r2SCAN meta-GGA run on germanium dangling bond back-bonded to three germanium atoms near the interface of GeO2 with Ge(001), 0.9 Å into the Ge from interface 1, total charge +1, reaction: Ge-H + H in a bond of the channel → bare Ge + H2 (remark: one path at one site in one model; an end point may not be fully relaxed; the reactants have a lower arrangement; a lower spin state wasn't relaxed; not checked against measurements) finished: initial-state energy relative to the isolated neutral dangling bond, gas-phase H2 and a hole at the Ge valence-band maximum = 0.46 eV
HISS run on Ge dangling bond with two Ge and one O back bonds near the Ge(001)/Al2O3 interface, 0.3 Å into the Ge from interface 2, the lower (001) face of Ge against Al2O3, total charge +1, reaction: Ge-H + H on an anion → bare Ge + H2 (remark: one path at one site in one model; not checked against measurements) finished: initial-state energy relative to the isolated neutral dangling bond, gas-phase H2 and a hole at the Ge valence-band maximum = -1.45 eV, energy of the activated complex (ref. neutral DB alone, H2(g) and one hole at the Ge VB edge) = 0.09 eV
r2SCAN meta-GGA run on germanium dangling bond back-bonded to three germanium atoms near the interface of HfO2 with Ge(001), 0.7 Å into the Ge from interface 2, the lower (001) face of Ge against HfO2, total charge +1, reaction: Ge-H + H in a bond of the channel → bare Ge + H2 (remark: one path at one site in one model; an end point may not be fully relaxed; may include a change elsewhere in the stack; the reactants have a lower arrangement; not checked against measurements) finished: initial-state energy relative to the isolated neutral dangling bond, gas-phase H2 and a hole at the Ge valence-band maximum = 0.33 eV